Q: What does SevenNet-0 (machine-learned potential) give for orthorhombic GeMgO5Sn (Amm2)?
A: The shear modulus (Hill average) is 60.65 GPa, the Young's modulus (Hill average) is 159.5 GPa, the Poisson's ratio (Hill average) is 0.315, the longitudinal speed of sound in a polycrystal is 6.713 km/s, the transverse speed of sound in a polycrystal is 3.490 km/s and the elastic Debye temperature is 503.4 K.

Task: estimate the PET-OMAD-S (machine-learned potential) result for TaCu (R-3m).
Answer: formation energy 0.26 eV per atom

Q: What does DFT (PBEsol) give for rhombohedral C3Hf2NZr2 (R-3m)?
A: The density of states within about 0.4 eV of the Fermi level is 0.159 states/eV per atom.

Task: estimate the PET-OMat-S (machine-learned potential) result for Mn4S5O3 (Pm) (remark: not the ground state).
Answer: shear modulus (Hill average) 21.51 GPa, Young's modulus (Hill average) 55.68 GPa, highest zone-centre vibration of the computed cell 531.0 cm⁻¹, Poisson's ratio (Hill average) 0.294, longitudinal speed of sound in a polycrystal 4.491 km/s and transverse speed of sound in a polycrystal 2.424 km/s

Task: estimate the EAM (force field) result for the (001) face of orthorhombic Fe2Ni3 (Immm) (film 12.7 angstroms in thickness).
Answer: surface energy 1.96 J/m²

Task: estimate the DFT (PBEsol) result for Sc substituting for Ti (next to 2 Ag, 4 Cu and 8 Ti) in Ti2AgCu (P4mm) (1 in 16).
Answer: substitution energy 0.17 eV

Q: What does DFT (PBEsol) give for the (11-20) face of CoO2Pd delafossite (film 4.2 angstroms in thickness)?
A: The mean distance to the nearest neighbour is 1.855 Å, the distance between the film's outermost nuclei is 2.790 Å and the shortest distance between two atoms is 1.803 Å.

Task: estimate the optB86b-vdW result for ScTiAl2O6 (R3) (remark: doubtful: it includes the strain energy of another functional's geometry).
Answer: formation energy -3.28 eV per atom

Q: What does DFT (PBEsol) give for Mg2SSe (R-3m)?
A: The volume is 18.8 Å³ per atom.

Q: What does DFT (PBEsol) give for N substituting for O (N(O)) (next to 3 In and 1 Mg) in rhombohedral GaInMgO4 (R3m) (dopant: N, 25%)?
A: The net spin moment of the cell is 1 μB and the largest spin moment on one atom is 0.716 μB.

Task: estimate the r2SCAN+rVV10 result for the (110) face of beta-HgS (F-43m) (film 16.7 angstroms in thickness) (remark: doubtful: it includes the strain energy of another functional's geometry).
Answer: surface energy 0.34 J/m²

Q: What does DFT-LDA give for the (100) face of tetragonal BiCuOSe (P4/nmm) (film 3.9 angstroms in thickness)?
A: The mean distance to the nearest neighbour is 2.196 Å, the distance between the film's outermost nuclei is 2.069 Å and the shortest distance between two atoms is 2.081 Å.